| crystal | space group | theory | remark | heat of formation [eV/atom] | observed |
|---|---|---|---|---|---|
| Hg2Sn2S3Te | P4mm | PBEsol+D3(BJ) | doubtful: it includes the strain energy of another functional's geometry | -0.33 | - |
| SrIn | Cmcm | HSE06 | - | -0.47 | - |
| Nb2C | P-3m1 | HSE06 | - | -0.67 | Nb2C (α, orthorhombic): formation enthalpy = -186.3 kJ/mol |
| Zr2TaSb | P4/mmm | RPA@r²SCAN | - | -0.41 | - |